Calculated properties

## amorphous SiO₂ film surface with an areal OH density of 4.1/nm², reaction O-H* + HfCpCl3 → O-HfCl3* + CpH (HfCpCl3 = trichloro(cyclopentadienyl)hafnium), A = 1.45 nm² per cell
optB88-vdW//r²SCAN+rVV10 results
remark: not checked against measurements; includes a surface proton's move; one patch of a glass that a learned potential made; the reference surface relaxed to a lower form; the slab has a lower form
reaction energy (from the separated reactants to the adsorbed products): -1.39 eV
reaction energy (from the separated reactants to the separated products): -0.58 eV
desorption energy of the gaseous product: 0.82 eV